Computed values

Ta$_4$Al$_5$(110) surface (I4/mmm), film thickness 12.5 Å by r2SCAN meta-GGA => mean nearest-neighbor separation 2.718 Å, film thickness measured between the outermost atomic centers 10.78 Å, shortest interatomic contact 2.680 Å
CsAuTe, thin film exposing the (001) face, approx. thickness 14 Å, Na instead of the outermost Cs by DFT (PBEsol) => mean nearest-neighbor separation 2.907 Å, height difference Δz between the highest and lowest atoms 11.61 Å, shortest interatomic distance between a substituted site and the remainder of the film 3.290 Å
ScRhAs(001) surface (Pnma), film thickness 3.7 Å by r2SCAN meta-GGA => mean nearest-neighbor separation 2.509 Å, film thickness measured between the outermost atomic centers 2.268 Å, shortest interatomic contact 2.405 Å
TaNbMoMn(110) surface (F$\bar{4}$3m), film thickness 11.0 Å by r2SCAN meta-GGA => mean nearest-neighbor separation 2.675 Å, film thickness measured between the outermost atomic centers 8.925 Å, shortest interatomic contact 2.617 Å
Mn3ReO6 (P21/c), (010) surface, 5.2 Å film by r2SCAN meta-GGA (remark: not the ground state) => mean nearest-neighbor separation 1.883 Å, film thickness measured between the outermost atomic centers 6.374 Å, shortest interatomic contact 1.689 Å
Mg2CdZnS4 (Cm), (010) surface, 9.9 Å film by r2SCAN meta-GGA => mean nearest-neighbor separation 2.370 Å, film thickness measured between the outermost atomic centers 8.391 Å, shortest interatomic contact 2.245 Å
Mg$_2$Cu(010) surface (Fddd), film thickness 6.7 Å by r2SCAN meta-GGA => mean nearest-neighbor separation 2.594 Å, film thickness measured between the outermost atomic centers 5.942 Å, shortest interatomic contact 2.493 Å
SnTe$_2$ (tin ditelluride) (Pa$\bar{3}$), (110) face, film thickness 10.6 Å by DFT (PBEsol) => mean nearest-neighbor separation 2.882 Å, film thickness measured between the outermost atomic centers 8.961 Å, shortest interatomic contact 2.744 Å
NiAl$_4$(110) surface (I4/mmm), film thickness 7.8 Å by r2SCAN meta-GGA => mean nearest-neighbor separation 2.570 Å, film thickness measured between the outermost atomic centers 6.115 Å, shortest interatomic contact 2.369 Å
lautite (CuAsS) (Pnma), (110) surface, 3.6 Å film by DFT (PBEsol) => mean nearest-neighbor separation 2.168 Å, film thickness measured between the outermost atomic centers 2.963 Å, shortest interatomic contact 2.131 Å
Y$_3$Cu$_2$Zn$_4$(001) surface (C2/m), film thickness 22.7 Å by r2SCAN meta-GGA => mean nearest-neighbor separation 2.659 Å, film thickness measured between the outermost atomic centers 20.85 Å, shortest interatomic contact 2.468 Å
SrSn$_2$Te$_3$(11$\bar{2}$0) surface (P$\bar{3}$m1), film thickness 6.8 Å by HSE06 hybrid DFT => mean nearest-neighbor separation 3.004 Å, film thickness measured between the outermost atomic centers 4.523 Å, shortest interatomic contact 2.898 Å
SrAgBi(110) surface (F$\bar{4}$3m), film thickness 5.0 Å by r2SCAN meta-GGA => mean nearest-neighbor separation 2.919 Å, film thickness measured between the outermost atomic centers 2.715 Å, shortest interatomic contact 2.890 Å
Au$_3$In$_2$Bi$_2$(001) surface (C2/m), film thickness 17.2 Å by r2SCAN meta-GGA => mean nearest-neighbor separation 2.826 Å, film thickness measured between the outermost atomic centers 15.90 Å, shortest interatomic contact 2.789 Å
PbTiO$_3$ (PTO) (C2/m), (010) face, film thickness 5.7 Å by r2SCAN meta-GGA => mean nearest-neighbor separation 1.925 Å, film thickness measured between the outermost atomic centers 4.251 Å, shortest interatomic contact 1.779 Å
CaZn$_2$AlSi(100) surface (I$\bar{4}$m2), film thickness 8.0 Å by r2SCAN meta-GGA => mean nearest-neighbor separation 2.636 Å, film thickness measured between the outermost atomic centers 6.544 Å, shortest interatomic contact 2.469 Å
AuCu3-type Pu$_3$Ga(311) surface, film thickness 4.0 Å by DFT (PBEsol) (remark: not the ground state) => mean nearest-neighbor separation 3.000 Å, film thickness measured between the outermost atomic centers 2.885 Å, shortest interatomic contact 2.986 Å
Ti$_4$SnTe$_8$(001) surface (F$\bar{4}$3m), film thickness 5.6 Å by DFT (PBEsol) => mean nearest-neighbor separation 2.738 Å, film thickness measured between the outermost atomic centers 3.386 Å, shortest interatomic contact 2.678 Å
Sc$_5$SiS$_4$(110) surface (I4/m), film thickness 5.8 Å by r2SCAN meta-GGA => mean nearest-neighbor separation 2.525 Å, film thickness measured between the outermost atomic centers 4.881 Å, shortest interatomic contact 2.449 Å
Nb5W4Mo (P4/mmm), (110) surface, 9.1 Å film by r2SCAN meta-GGA => mean nearest-neighbor separation 2.733 Å, film thickness measured between the outermost atomic centers 6.815 Å, shortest interatomic contact 2.705 Å
RuTlTeO$_6$(11$\bar{2}$0) surface (P312), film thickness 7.9 Å by DFT (PBEsol) => mean nearest-neighbor separation 1.926 Å, film thickness measured between the outermost atomic centers 7.808 Å, shortest interatomic contact 1.684 Å
geikielite (MgTiO3) (R-3), (10-11) surface, 4.2 Å film by HSE06 hybrid DFT => mean nearest-neighbor separation 1.873 Å, film thickness measured between the outermost atomic centers 2.835 Å, shortest interatomic contact 1.834 Å
ScPdAu$_4$, thin film exposing the (010) face, ca. 9 Å thick, in the ordered crystal's own setting, outermost Au sites occupied by Cu by DFT (PBEsol) => mean nearest-neighbor separation 2.622 Å, height difference Δz between the highest and lowest atoms 6.695 Å, shortest interatomic distance between a substituted site and the remainder of the film 2.564 Å
Ba$_2$ZnAl$_2$(010) surface (Immm), film thickness 13.7 Å by DFT (PBEsol) => mean nearest-neighbor separation 2.885 Å, film thickness measured between the outermost atomic centers 12.44 Å, shortest interatomic contact 2.535 Å